Y2Sc2Si2N (I4/mmm) was studied in PET-OMat-S (machine-learned potential) (remark: without LO-TO splitting), where its highest-frequency Γ mode without LO–TO splitting equals 524 cm⁻¹.

Within HSE06+D3, CaSrI3Br (C2/m, No. 12) is found to have a calculated band gap of 4.94 eV.